Calculated properties

## vacuum-separated ZrO2 (001) slab containing 6 cation layers and constructed from the monoclinic structure (space group P21/c), 2x1 cell, bare film, Ce-doped at 1 Zr sites, cell area 54 Å², dopants at the surface cation sites
r2SCAN+rVV10 results
remark: not checked against measurements
solution energy (taking up fluorite CeO2 and giving off monoclinic ZrO2): -0.305 eV per Ce
change on doping in the vacuum-level step (face near the dopants minus far face): -0.53 eV

## free-standing (100) slab of polar orthorhombic (Pca21) HfO2 with 6 cation layers, Ps ∥ c, 1×2 cell, bare, 1 substitutional Ce on the Hf site per 51 Å² cell, dopants in the subsurface (second) cation layer
PBEsol on r2SCAN+rVV10 geometries results
remark: not checked against measurements
solution energy (taking up fluorite CeO2 and giving off monoclinic HfO2): 0.519 eV per Ce
change on doping in the vacuum-level step (face near the dopants minus far face): -0.10 eV